Simulation summary

Crystal, Case, Method, Remark, Result
the reaction Ru(C6H6)(chd)* → Ru(cyclo[CCHCHCHCHCH])(chd)* + H* on Ru/Si-terminated CsCl-type RuSi(110), "chd: 1,3-cyclohexadiene", rev-vdW-DF2, "the barrier may be too low, as DFT didn't follow the whole path", "C-H bond length in the transition state (breaking bond) 1.46 angstrom; absolute value of the transition-state imaginary frequency, frozen slab 711 cm-1; Bader charge on the adsorbate in the transition state (net) 0.19 e; ZPE correction to the forward barrier -0.11 eV"
amorphous In-Ga-O with In:Ga = 1:1, "O atom (bonded to 3 In and 1 Ga at 1.82 to 2.39 Å), pristine, quenched model 2", r2SCAN, "such values missed their lab check; a learned potential made the glass; the sign means little, as η is near 1", ¹⁷O quadrupolar coupling constant C_Q -1.58 MHz; EFG asymmetry parameter η 0.99
gas-phase reaction InCl2(NiPr2) → InCl2 + NiPr2, -, ωB97M(2)//PBE0-D3(BJ), not checked against measurements, reaction enthalpy for bond cleavage at 298 K 245.3 kJ mol⁻¹
isolated system of one neutral niobium atom and one neutral thallium atom, "zero of energy at infinitely separated atoms, lowest electronic state obtained", scalar-relativistic r²SCAN, not checked against measurements, interatomic potential energy U(r) at r = 0.8 Å 734.1 eV; interatomic potential energy U(r) at r = 0.9 Å 448.0 eV; interatomic potential energy U(r) at r = 1 Å 281.5 eV
AlAs (aluminium arsenide), "C dopant on an Al site (C(Al)), N_defect = 1e20 cm^-3, charge state +1, free-carrier scattering omitted", r²SCAN + T-matrix and Boltzmann transport, this method missed its lab check on dopants that give free carriers; the defect's scattering is probably a little low, κL reduction at 300 K 51 %; added lattice thermal resistivity Δ(1/κL) at 300 K 10 m K/kW
single interstitial Li atom in a-Ti37Al27C36, "atom relaxed after insertion at the largest voids, unweighted mean over sites", RPBE on r²SCAN geometries, the same calculation in r2SCAN missed its lab check; a learned potential made the glass; single hops understate the barrier to diffusion, lowest barrier for a single hop 0.91 eV; solution energy at the transition state of the lowest-barrier hop (bulk Li reference) 1.09 eV
anatase-type TiO2 with Hf occupying 1 of the Ti sites in 8 formula units, "(001) film at +2% biaxial strain, space group P2, the ideal anatase cell's axes a ≤ b", LDA, not checked against measurements, lattice constant a 3.842 angstrom; b lattice parameter 3.842 angstrom; unit-cell edge length c 9.350 angstrom; volume per formula unit 34.51 Å3; greatest deviation of any interaxial angle from 90° 0.1 deg
a-Al2O3 with F coverage of 7.2 nm⁻², "surface O atom (bonded to O and 3 Al; 3.6 Å below the adsorbate-free surface's top heavy atom) beside reacted XeF2 (split into Xe (with no bond to the surface) and 2 × F (on Al)), at a coverage of 0.90/nm²", PBEsol ΔSCF on r²SCAN+rVV10 geometries, "its lab check passed, but had no case like this; one small patch, and a learned potential made the glass; the surface is metastable, as it has a lower form; other products may be lower; less sure, as electrons probably drifted into a level that the hole pulls down", BE(O 1s) relative to E_vac of the surface prior to adsorption (single-line experimental calibration) 539.26 eV; O 1s CLS relative to the substrate component 1.52 eV
gas-phase ion-pair formation e⁻ + TaCl5(PMe3) → TaCl5⁻ + PMe3⁺ + e⁻, -, r²SCAN-D4//ωB97X-D3(BJ), not checked against measurements, thermodynamic threshold energy at 0 K 6.53 eV
Cl atom elimination from SiOCl upon gas-phase electron capture to leave the SiO⁻ anion, -, PBE0-D3(BJ)//ωB97X-D3(BJ), not checked against measurements, thermodynamic threshold energy at 0 K 1.82 eV
pre-reaction complex of the gas-phase ligand exchange MoO2Br2 + AlCl3 → MoO2BrCl + AlBrCl2, multiplicity = 1, PBE0-D3(BJ)//ωB97X-D3(BJ), not checked against measurements, "H(298 K) − ΣH(free reactants, 298 K) -93.7 kJ mol⁻¹"
cluster of 5 Mn atoms on the clean Ti termination of TiN(111), adsorbed without reacting with the surface, r²SCAN+rVV10, this method missed its lab check; the slab's magnetism may be an artefact, energy of the heaped or upright form less the flat-lying form 0.96 eV
gas-phase dissociative ionization e⁻ + Al(vinyl) → Al + C2H3⁺ + 2 e⁻, -, PBE0-D3(BJ)//ωB97X-D3(BJ), not checked against measurements, thermodynamic threshold energy at 0 K 11.99 eV
MoCp2(NH) adsorbed on Mo/N-terminated β-Mo2N(001), -, r²SCAN+rVV10//rev-vdW-DF2, "the same calculation in rev-vdW-DF2 missed its lab check; the program warned about an electronic state; some starts fell apart, so it may be short-lived", "E_form using solid Mo and CH4, NH3 and H2 gases as references 9.66 eV"
the gas-phase dissociative electron attachment e⁻ + SiF(OMe) → SiF + OCH3⁻, -, r²SCAN-D4//ωB97X-D3(BJ), not checked against measurements, thermodynamic threshold energy at 0 K 3.35 eV
gas-phase reaction SiCl(CH3)3 → Si(CH2)(CH3)2 + HCl, -, transition-state theory on CCSD(T)//PBE0-D3(BJ) with Lindemann falloff, the same calculation in ωB97M-V missed its lab check on main-group rates; the saddle lies below the separated products, log10 of the rate constant in s⁻¹ at 300 °C in 100 Pa of N2 -14.8
"CH3C/RhAl(110), Al/Rh-terminated surface", simulation cell of 1.01 nm² in the surface plane, r²SCAN+rVV10//rev-vdW-DF2, not checked against measurements, "adsorbate formation energy averaged over the layer, 1.0 nm⁻², with chemical potentials set by CH4(g) and H2(g) 2.37 eV; adsorbate formation energy averaged over the layer, 2.0 nm⁻², with chemical potentials set by CH4(g) and H2(g) 2.39 eV; adsorbate formation energy averaged over the layer, 4.0 nm⁻², with chemical potentials set by CH4(g) and H2(g) 2.59 eV; adsorbate formation energy averaged over the layer, 4.9 nm⁻², with chemical potentials set by CH4(g) and H2(g) 2.63 eV; adsorbate formation energy averaged over the layer, 5.9 nm⁻², with chemical potentials set by CH4(g) and H2(g) 2.67 eV; adsorbate formation energy averaged over the layer, 6.9 nm⁻², with chemical potentials set by CH4(g) and H2(g) 2.73 eV"
"vacant O site with 2 fluorine atoms introduced, located close to where amorphous Al2O3 meets the (001) face of bixbyite In2O3", "z = 1.2 Å into amorphous Al2O3, with z = 0 at interface 1", r2SCAN, one site in one model; a lower structure may be missing; not checked against measurements, "passivation reaction energy with respect to F2 molecules, with the Fermi level at midgap of bixbyite In2O3 (negative = exothermic) -5.92 eV; passivation reaction energy (negative if exothermic) from 2 HF, releasing H2 (Fermi level at mid-gap of bixbyite In2O3) -0.28 eV"
the reaction Ir(acac)(CO)2* → Ir(acac)(CO)* + CO* on Ir(111), acac: acetylacetonate, harmonic transition-state theory on rev-vdW-DF2, this method missed its lab check on barriers, "log10 k_fwd (s⁻¹) at 200 °C 7.6; log10 k_fwd (s⁻¹) at 300 °C 8.3; log10 k_fwd (s⁻¹) at 400 °C 8.8; log10 of the reverse rate constant in s⁻¹ at 300 °C, per site at unit coverages 7.1; log10 of the reactive sticking coefficient at 300 °C 0.0"
unsupported 6-cation-layer Hf0.5Zr0.5O2 (100) slab cleaved from the monoclinic P21/c phase, "interleaved Hf and Zr planes, each face modified by 1 replacement(s) of one O with 2 Cl per 27 Å² cell", r²SCAN+rVV10, not checked against measurements, average bond length of 4-fold coordinated surface O 2.20 angstrom; average Bader charge of 4-fold coordinated surface O -1.36 e
gas-phase reaction [CdBr2]2 → 2 CdBr2, -, a collision-limit estimate on ωB97M-V//PBE0-D3(BJ), not checked against measurements, "maximum possible log10 k∞ at 200 °C, k∞ in s⁻¹ 6.6; maximum possible log10 k∞ at 300 °C, k∞ in s⁻¹ 8.3; maximum possible log10 k∞ at 400 °C, k∞ in s⁻¹ 9.5"
TaBr5(ad) + Al(CH3CH(CH2)CH3)2(ad) → TaBr4(ad) + Al(CH3CH(CH2)CH3)2Br(ad) on Al3Ta(110) (Al-terminated), -, RPBE//rev-vdW-DF2, a lower minimum lies just before the saddle, activation barrier with respect to the separately adsorbed reactants 0.19 eV
diffusion of the Si self-interstitial along the coincidence interface of Si-terminated CoSi2(111) with bcc Ta(110), "matched at 5:8 surface cells, rotated by 24.7°, Ta strained by 0.5% and -1.5%", r2SCAN, "this method missed its lab check; an idealized interface; metastable, as the host can rebuild around the defect; the defect's lowest form includes an antisite, and might come apart", E_seg relative to the same defect in bulk CoSi2 (negative = bound) -0.22 eV
a-In–Ga–Zn–O with cation ratio In:Ga:Zn = 4:2:3, "O atom (neighbours Ga at 1.82 Å (which has 4 O), Zn at 1.95 Å (4 O), In at 2.23 Å (5 O)), defect-free quenched configuration #2, spectral broadening 1 eV, measured ZnO peak used as the energy calibration standard", r²SCAN with half a core hole, not checked against measurements; a learned potential made the glass, "X-ray absorption cross-section σ at O K-edge peak 1 of 3 1.17 Mb; σ_abs at O K-edge peak 2 of 3 0.77 Mb; σ_peak (O K-edge XAS, peak 3 of 3) 0.53 Mb"